Within ωB97M-V//ωB97X-D3(BJ), gaseous Rh(allyl)(CO)3 (name: (allyl)tricarbonylrhodium) is found to have a positive-ion energy change on relaxing from the neutral's geometry of -0.66 eV.
Within LAK on r²SCAN geometries, an O atom (bonded to 3 In and 1 Zn at 2.14 to 2.19 Å) (the lower in coupling of 2 such) in non-crystalline In–Ga–Zn oxide with [In]:[Ga]:[Zn] = 4:1:1 (pristine, quenched model 2) (remark: such values missed their lab check; a learned potential made the glass) is found to have a nuclear quadrupole coupling constant C_Q of ¹⁷O of 2.92 MHz.
Within r²SCAN, a Zn atom (bonded to 4 O; 3.61 Å from the defect) at interstitial H (charge -1; as a hydroxyl; nearest metals Ga at 2.3 Å, Zn at 2.5 Å, Zn at 2.8 Å, Zn at 2.9 Å and Zn at 3.0 Å) in Ga-Zn-O in the amorphous phase (Ga:Zn at. ratio 1:1) (remark: not checked against measurements; a learned potential made the glass; metals trap two of the electrons, and in HSE06 such forms are almost never as stable as charge +1; includes a lasting rearrangement of the glass; without the cell's charged background, about 0.2 eV higher per unit of positive charge; with the core hole its sign may differ) is found to have an initial-state Zn 1s core-level binding energy shift relative to the Zn average in the defect-free film of -0.10 eV and an initial-state chemical shift of the Zn 1s XPS binding energy from the same atom's defect-free value of 0.22 eV.
An ordered alloy with silicon at a site fraction x = 1/8 on the nitrogen sublattice of GaN [P63mc] (hexagonal wurtzite, P3m1-symmetric Ga8N7Si cell with no net charge, stretched along [0001], free of lateral and shear stress) was studied in r²SCAN, where its strain energy at 10% tensile strain equals 99.5 meV/atom, its strain energy at 10.3% tensile strain equals 104.7 meV/atom and its strain energy at 12.5% tensile strain equals 108.8 meV/atom.
the gas-phase reaction NHCl2 → NCl2 + H was studied in a collision-limit estimate on ωB97M(2)//PBE0-D3(BJ) (remark: not checked against measurements), where its log10 of an upper bound on the high-pressure rate constant in s⁻¹ at 200 °C equals -20.6, its log10 of an upper bound on the high-pressure rate constant in s⁻¹ at 300 °C equals -14.1 and its log10 of an upper bound on the high-pressure rate constant in s⁻¹ at 400 °C equals -9.5.
Within ωB97X-D3(BJ), gaseous Co(SiCl3)(CO)4⁺ (doublet, cation of: tetracarbonyl(trichlorosilyl)cobalt) is found to have an E_ZPE of 1.079 eV.
Within ωB97M-V/SMD//B3LYP-D4, the first intermediate in the aqueous cleavage of the Ge-O bond of GeF3-OSiH3 (a cluster model of SiGe's oxide) by OH⁻ (3 further explicit waters, etchant at 1 mol/L, associative path; at this point: adduct) is found to have a WBI of the Ge–O bond to the leaving group of 0.67, a charge of the central Ge in Knizia's intrinsic atomic orbital scheme of 1.84 e and an IAO charge q(O) of the leaving atom of -0.97 e.
The reaction MoO2Cl2 → MoO2Cl* + Cl* at a full inhibitor layer of trimethoxy(propyl)silane (bound by Si(nPr)(OMe)3 + H* → SiC5H13O2* + CH4O; 2.5 per nm²) on a-HfO2 with an OH site density of 6.7 sites/nm² (in-plane cell area 1.19 nm²) was studied in rev-vdW-DF2//r²SCAN+rVV10 (remark: not checked against measurements; in the adsorbed product the ligand only bridges to the surface; one patch of a glass that a learned potential made), where its ΔE_r for forming the adsorbed products from the non-interacting reactants equals -0.86 eV.
Within r²SCAN, a Zn atom (bonded to 5 O; to 4 O without the defect; 3.63 Å from the defect) at interstitial H (charge -1; as H on metal; nearest metals Zn at 1.7 Å, Ga at 1.8 Å, Zn at 2.2 Å, Ga at 2.9 Å and Ga at 3.1 Å) in InGaZnO4 (amorphous, low density, 5.53 g/cm³) (remark: not checked against measurements; a learned potential made the glass; usually not the lowest form at this charge; without the cell's charged background, about 0.2 eV higher per unit of positive charge; with the core hole its sign may differ) is found to have an initial-state Zn 1s core-level binding energy shift relative to the Zn average in the defect-free film of 0.00 eV and an initial-state chemical shift of the Zn 1s XPS binding energy from the same atom's defect-free value of -0.14 eV.
Within r²SCAN+rVV10, (111)-oriented polar orthorhombic ZrO2 (space group Pca2_1) between short-circuited nitrogen-terminated WN(0001) electrodes (6 cation layers thick, NiAs-type WN strained to match the film, single domain with abrupt interfaces, polarization relative to cubic fluorite, layers numbered along the polarization direction) (remark: not checked against measurements; an electrode reconstructed) is found to have a Fermi-level density of states of cation layer 1 of 0.012 per eV per cation, a Fermi-level density of states of cation layer 2 of 0.0014 per eV per cation, a Fermi-level density of states of cation layer 3 of 7e-05 per eV per cation, a Fermi-level density of states of cation layer 4 of 1.4e-05 per eV per cation, a Fermi-level density of states of cation layer 5 of 0.00018 per eV per cation and a Fermi-level density of states of cation layer 6 of 0.0035 per eV per cation.
The reaction Ru(PhEt)(Et-chd) → Ru(PhEt)* + Et-chd (Ru(PhEt)(Et-chd) = (1-ethyl-1,4-cyclohexadiene)(ethylbenzene)ruthenium) at a full inhibitor layer of bis(dimethylamino)dimethylsilane (bound by SiMe2(NMe2)2 + H* → SiC4H12N* + C2H7N; 2.1 per nm²), less one molecule per cell, on amorphous SiO2 with 4.1 OH per nm² (1.45 nm² cell, gas at 10 Pa) was studied in transition-state theory on HSE06-D3(BJ)//r²SCAN+rVV10 (remark: not checked against measurements; from a constrained structure, not a true saddle; one patch of a glass that a learned potential made; the constraint may raise the top; the products lie above the transition state; the reference layer relaxed to a lower form; the slab has a lower form; with estimated vibrations), where its log10 of the first-order rate constant for reaction of the adsorbed species, in s⁻¹, at 250 °C equals -17.4.
Within r²SCAN+rVV10 on r²SCAN geometries, nickel interstitial in hydrogenated silicon nitride glass (SiN:H), 20 at.% hydrogen (total charge -1, E_F halfway between the band edges, sample mean over cells with the metal at each cell's lowest-energy site) (remark: not checked against measurements; the glass is a bond-switching model; the guest binds to a flaw of the glass in some cells) is found to have a solution energy with respect to elemental bulk Ni of 1.75 eV and a solution energy referenced to the isolated Ni atom of -3.10 eV.
Within ωB97M-V//ωB97X-D3(BJ), the gas-phase dissociative electron attachment e⁻ + cod → C8H11⁻ (SMILES [CH]1/C=C\CC/C=C\C1) + H (parent molecule: 1,5-cyclooctadiene) (remark: not checked against measurements) is found to have a thermochemical threshold at 0 K of 3.04 eV.
Within ωB97X-D3(BJ), gaseous VS2 (name: vanadium disulfide) is found to have an E_ZPE of 0.087 eV.
Within HSE06 (relaxed in HSE06), a +2 charged peroxide defect (self-trapped holes) in amorphous indium gallium zinc oxide (In:Ga:Zn = 1:2:1) (average for sites at the top of the valence band) (remark: a learned potential made the glass; not checked against measurements, and a related check on crystals missed) is found to have a U_eff of -0.77 eV.
A C atom (bonded to 2 H, C and Ru, and to Mo of the surface) of intact adsorbed RuCpEt(CO)2 on bare Mo(110) (coverage 0.89 per nm²) was studied in PBEsol ΔSCF on r²SCAN+rVV10 geometries (remark: its lab check passed, but had no case like this), where its C 1s binding energy (referenced to the Fermi level, calibrated to one measured line) equals 284.17 eV.